Computed values

* TaNbO5 (No. 6), neutral Va_Ta, 28-atom cell, μ_i = μ_i(pure element): WC (remark: doubtful: it includes the strain energy of another functional's geometry) E_form 17.0 eV
* Li3Sb (Fm-3m), neutral Li vacancy (next to 8 Li), 32-atom cell, Li-rich: DFT (LDA) (remark: doubtful) E_form 1.1 eV